Pb4AuRh in I422 was studied in GGA-PBE, where its DOS within ~0.4 eV of EF equals 0.498 states/eV per atom.

Within PW91+SOC, a Ga dopant on a Cd site (7-fold site) in Cd4CaBaSb4 in P2/m (Ga doping level: 25%) is found to have a DOS within ~0.4 eV of EF of 0.208 states/eV per atom.

Within GGA-PBE, IrCo3 in Cmmm is found to have a DOS within ~0.4 eV of EF of 1.249 states/eV per atom, an electron spin polarization in an energy window around EF of -38.46 % and a maximum spin magnetic moment on a single atom of 1.832 μB.

Within GGA-PBE, a neutral Co monovacancy in CoRu2Mo in P4/mmm (periodic cell with 32 atoms) is found to have a DOS within ~0.4 eV of EF of 0.958 states/eV per atom.